1. pristine W(110) compared to a-SiO2 with a surface OH density of 4.1 per nm², initial uptake of HfCl4 after the inhibitor dichlorodimethylsilane (100 Pa; a full layer wherever it stays), precursor pressure of 10 Pa: transition-state theory on optB88-vdW//r2SCAN+rVV10 (no better than guessing on published processes) (remark: r2SCAN+rVV10 missed its lab check on sticking probabilities; first steps on ideal surfaces, not a film's selectivity; one patch of a glass that a learned potential made; the limits are for a further step that takes 1 s or no time; the slab has a lower form; this approach missed its lab check on selectivity; uptake on W(110) is rough) lower limit of log10 of the uptake rate on W(110) over that on SiO2 (150 °C) -8.9, lower limit of log10 of the uptake rate on W(110) over that on SiO2 (250 °C) -10.6, lower limit of log10 of the uptake rate on W(110) over that on SiO2 (350 °C) -6.5, upper limit of log10 of the uptake rate on W(110) over that on SiO2 (150 °C) 0.0, upper limit of log10 of the uptake rate on W(110) over that on SiO2 (250 °C) 0.0, upper limit of log10 of the uptake rate on W(110) over that on SiO2 (350 °C) 5.2